* substitutional Mg on the Ni site at the Σ3 (112)[11̄0] symmetric tilt grain boundary of CsCl-type NiAl, 1 solute atom per 0.80 nm²: PBEsol (remark: not checked against measurements) segregation energy at the most stable site, relative to a substitutional site in bulk NiAl (negative = favorable segregation) -0.47 eV